DFT results

| Compound | Case | Method | Remark | ⁶⁹Ga isotropic hyperfine coupling [MHz] | ⁶⁹Ga anisotropic hyperfine parameter b (A∥ = a + 2b) [MHz] |
|---|---|---|---|---|---|
| wurtzite GaN | complex formed by a substitutional Be impurity at the Ga site and a substitutional Fe impurity at the Ga site, charge 0, spin 3, about C1 symmetry, nucleus: Ga with 4 N at 1.93 to 1.95 Å, 3.16 Å from the atom with the most spin | HSE06 hybrid DFT | a state with opposed spins is lower; not HSE06's ground state; the isotropic part lacks core polarization | -11.2 | 0.76 |